Calculated properties

formula	system	theory	remark	result
van der Waals heterostructure of monolayer ZrS2 on polar monolayer In2Te3 (α-In2Se3 structure)	2×2 top layer, 30° interlayer rotation, √3×√3 polar bottom layer strained to fit, its intrinsic dipole pointing away from ZrS2 above its sixfold side	rev-vdW-DF2	not checked against measurements	valence band maximum relative to the vacuum above -5.712 eV; conduction band minimum relative to the vacuum above -5.531 eV
m-hafnium oxide	La incorporated on the Hf sublattice complexed with F incorporated on the O sublattice (La_Hf–F_O), charge -1, spin 1/2, on the O site with 3 Hf at a mean 2.08 Å, about C1 symmetry, nucleus: Hf with 7 O at 2.05 to 2.23 Å, 3.54 Å from the atom with the most spin	HSE06	hardly checked against measurements for such a metal; this charge is never the stable one; the orbital term is left out, and may be large; the isotropic part lacks core polarization	isotropic ¹⁷⁷Hf hyperfine coupling a 13.1 MHz; axial ¹⁷⁷Hf hyperfine coupling b (A∥ = a + 2b) -0.37 MHz